Calculated properties

crystal; system; functional; remark; result
clean Ru(0001); "reaction SiH2(NEt2)2 → SiH(NEt2)2* + H* (SiH2(NEt2)2 = bis(diethylamino)silane) at a full inhibitor layer of (dimethylamino)trimethylsilane (bound by SiMe3(NMe2) → SiC5H14N* + ½ H2; 1.9 per nm²), less one molecule per cell,, 10 Pa gas pressure, 1.57 nm² cell"; transition-state theory on r²SCAN+rVV10; "not checked against measurements; assumes that the H is carried off; the inhibitors move aside, over an unknown barrier; with estimated vibrations"; "log₁₀ of the net reaction rate per surface site (s⁻¹) at 150 °C, side reactions ignored 4.3; log₁₀ of the net reaction rate per surface site (s⁻¹) at 250 °C, side reactions ignored 4.2; log₁₀ of the net reaction rate per surface site (s⁻¹) at 350 °C, side reactions ignored 4.2"
OH-terminated amorphous SiO2 (4.1 OH nm⁻²); "reaction O-[C3H9Si]* + MoO2Br2 → O-MoO2Br* + [C3H9Si]Br at a full inhibitor layer of (dimethylamino)trimethylsilane (bound by SiMe3(NMe2) + H* → SiC3H9* + C2H7N; 2.8 per nm²), less one molecule per cell,, 10 Pa gas pressure, 1.45 nm² cell"; transition-state theory on r²SCAN+rVV10; "not checked against measurements; one patch of a glass that a learned potential made; the slab has a lower form; with estimated vibrations"; "log₁₀ of the net reaction rate per surface site (s⁻¹) at 250 °C, side reactions ignored -10.9; log₁₀ of the net reaction rate per surface site (s⁻¹) at 400 °C, side reactions ignored -8.6; log₁₀ of the net reaction rate per surface site (s⁻¹) at 550 °C, side reactions ignored -7.1"
amorphous Al2O3 with 7.2 OH per nm²; reaction OH* + aniline → NHPh* + H2O, 1.11 nm² cell, gas at 10 Pa; transition-state theory on HSE06-D3(BJ)//r²SCAN+rVV10; "r2SCAN+rVV10 missed its lab check on sticking probabilities; one patch of a glass that a learned potential made; the slab has a lower form"; "log₁₀ of the net reaction rate per surface site (s⁻¹) at 150 °C, side reactions ignored -4.9; log₁₀ of the net reaction rate per surface site (s⁻¹) at 250 °C, side reactions ignored -2.2; log₁₀ of the net reaction rate per surface site (s⁻¹) at 350 °C, side reactions ignored -1.9; log₁₀ of the net reaction rate per surface site (s⁻¹) at 450 °C, side reactions ignored -1.8"
TiN (100), bare; "reaction [C2H3O2]* + MoCl5 → Cl* + [C2H3O2]MoCl4* at a full inhibitor layer of acetic acid (bound by AcOH → C2H3O2* + ½ H2; 5.6 per nm²), 10 Pa gas pressure, 1.78 nm² cell"; transition-state theory on r²SCAN+rVV10; "not checked against measurements; each molecule is taken to wait as the bound ion; from a constrained structure, not a true saddle; its electronic state is in doubt; the adsorbed precursor is ionized, so this holds only at about one per cell; the product can fall back, so it assumes a further step that takes 1 s; with estimated vibrations"; "log₁₀ of the net reaction rate per surface site (s⁻¹) at 250 °C, side reactions ignored -6.1; log₁₀ of the net reaction rate per surface site (s⁻¹) at 400 °C, side reactions ignored -5.2; log₁₀ of the net reaction rate per surface site (s⁻¹) at 550 °C, side reactions ignored -5.7"
clean W(110); "reaction HfCp(NMe2)3 → C11H22HfN3* + H* (by C-H scission; HfCp(NMe2)3 = (cyclopentadienyl)tris(dimethylamido)hafnium) at a full inhibitor layer of 1,3-dimethylimidazol-2-ylidene (bound by IMe → C5H7N2* + ½ H2; 3.4 per nm²), less one molecule per cell,, 10 Pa gas pressure, 1.48 nm² cell"; transition-state theory on r²SCAN+rVV10; "not checked against measurements; assumes that the H is carried off; with estimated vibrations"; "log₁₀ of the net reaction rate per surface site (s⁻¹) at 150 °C, side reactions ignored 3.7; log₁₀ of the net reaction rate per surface site (s⁻¹) at 250 °C, side reactions ignored 1.8; log₁₀ of the net reaction rate per surface site (s⁻¹) at 350 °C, side reactions ignored 0.4"
Mo(110)-(2×1)-O (0.5 ML, threefold hollow sites); reaction H2 → H* + H* (with one H going to the surface's O), 10 Pa gas pressure, 1.12 nm² cell; transition-state theory on r²SCAN+rVV10; "this method missed its lab check on barriers; the product can fall back, so it assumes a further step that takes 1 s; with estimated vibrations"; "log₁₀ of the net reaction rate per surface site (s⁻¹) at 150 °C, side reactions ignored -7.3; log₁₀ of the net reaction rate per surface site (s⁻¹) at 250 °C, side reactions ignored -7.9; log₁₀ of the net reaction rate per surface site (s⁻¹) at 350 °C, side reactions ignored -8.4; log₁₀ of the net reaction rate per surface site (s⁻¹) at 450 °C, side reactions ignored -8.7"
clean Pt(111); "reaction [C5H14NSi]* + MoO2Cl2 → Cl* + [C5H14NSi]MoO2Cl* at a full inhibitor layer of (dimethylamino)trimethylsilane (bound by SiMe3(NMe2) → SiC5H14N* + ½ H2; 1.8 per nm²), 10 Pa gas pressure, 1.67 nm² cell"; transition-state theory on optB88-vdW//r²SCAN+rVV10; "not checked against measurements; from a constrained structure, not a true saddle; the product can fall back, so it assumes a further step that takes 1 s; the top may be a constrained point on the way into the layer; with estimated vibrations"; "log₁₀ of the net reaction rate per surface site (s⁻¹) at 250 °C, side reactions ignored -8.2; log₁₀ of the net reaction rate per surface site (s⁻¹) at 400 °C, side reactions ignored -9.3; log₁₀ of the net reaction rate per surface site (s⁻¹) at 550 °C, side reactions ignored -9.9"
silicon (100) surface, 2×1 dimer reconstruction, with one chlorine atom on each dimer atom; reaction Cl* + Ge2H6 → H* + GeH2(GeH3)Cl, 10 Pa gas pressure, 1.18 nm² cell; transition-state theory on ωB97M-V//r²SCAN+rVV10; r2SCAN+rVV10 missed its lab check on sticking probabilities; "log₁₀ of the net reaction rate per surface site (s⁻¹) at 150 °C, side reactions ignored -15.2; log₁₀ of the net reaction rate per surface site (s⁻¹) at 250 °C, side reactions ignored -12.3; log₁₀ of the net reaction rate per surface site (s⁻¹) at 350 °C, side reactions ignored -10.3; log₁₀ of the net reaction rate per surface site (s⁻¹) at 450 °C, side reactions ignored -8.8"
amorphous HfO2 slab terminated by 6.7 F per nm²; reaction aniline → NHPh* + H* (by N-H scission), 10 Pa gas pressure, 1.19 nm² cell; transition-state theory on rev-vdW-DF2//r²SCAN+rVV10; "this method missed its lab check on sticking probabilities; includes a rearrangement of the surface; one patch of a glass that a learned potential made; the product can fall back, so it assumes a further step that takes 1 s; the slab has a lower form; with estimated vibrations"; "log₁₀ of the net reaction rate per surface site (s⁻¹) at 150 °C, side reactions ignored -14.1; log₁₀ of the net reaction rate per surface site (s⁻¹) at 250 °C, side reactions ignored -12.9; log₁₀ of the net reaction rate per surface site (s⁻¹) at 350 °C, side reactions ignored -13.0; log₁₀ of the net reaction rate per surface site (s⁻¹) at 450 °C, side reactions ignored -13.1"
amorphous Si3N4 with 4.3×10¹⁴ cm⁻² NH2 and 4.3×10¹⁴ cm⁻² NH; "reaction RuCpEt(CO)2 → RuC9H10O2* (in which the surface's Si-N bond parts; RuCpEt(CO)2 = dicarbonyl(cyclopentadienyl)(ethyl)ruthenium) at a full inhibitor layer of acetylacetone (enol) (bound by Hacac + NH2* → C5H7O2* + NH3; 3.4 per nm²), 10 Pa gas pressure, 1.16 nm² cell"; transition-state theory on rev-vdW-DF2//r²SCAN+rVV10; "not checked against measurements; from a constrained structure, not a true saddle; its edge-sharing tetrahedra may be unusually reactive; one patch of a glass that a learned potential made; the final products' energy is unknown; the slab has a lower form; with estimated vibrations"; "log₁₀ of the net reaction rate per surface site (s⁻¹) at 150 °C, side reactions ignored -60.4; log₁₀ of the net reaction rate per surface site (s⁻¹) at 250 °C, side reactions ignored -49.4; log₁₀ of the net reaction rate per surface site (s⁻¹) at 350 °C, side reactions ignored -41.9"
amorphous Ta2O5 with 4.7 OH per nm², carrying the product of O-H* + Ru(tmm)(CO)3 → O-Ru(CO)3(tmm·H)*; reaction Ru(CO)3(tmm·H)* + H2 → Ru(CO)2(tmm·H)(H2)* + CO, 1.27 nm² cell, gas at 10 Pa; transition-state theory on rev-vdW-DF2//r²SCAN+rVV10; "not checked against measurements; a lower path may exist; one patch of a glass that a learned potential made; the slab has a lower form; with estimated vibrations"; "log₁₀ of the net reaction rate per surface site (s⁻¹) at 150 °C, side reactions ignored -10.0; log₁₀ of the net reaction rate per surface site (s⁻¹) at 250 °C, side reactions ignored -7.4; log₁₀ of the net reaction rate per surface site (s⁻¹) at 350 °C, side reactions ignored -5.6; log₁₀ of the net reaction rate per surface site (s⁻¹) at 450 °C, side reactions ignored -4.3"
clean CoSi2(111) terminated by a Si-Co-Si trilayer; reaction Hf(NMe2)4 → Hf(NMe2)3* + NMe2* (Hf(NMe2)4 = tetrakis(dimethylamido)hafnium), 10 Pa gas pressure, 1.10 nm² cell; transition-state theory on r²SCAN+rVV10; "this method missed its lab check on sticking probabilities; crowded by its periodic images; the product can fall back, so it assumes a further step that takes 1 s"; "log₁₀ of the net reaction rate per surface site (s⁻¹) at 150 °C, side reactions ignored -2.5; log₁₀ of the net reaction rate per surface site (s⁻¹) at 250 °C, side reactions ignored -2.0; log₁₀ of the net reaction rate per surface site (s⁻¹) at 350 °C, side reactions ignored -1.7; log₁₀ of the net reaction rate per surface site (s⁻¹) at 450 °C, side reactions ignored -1.5"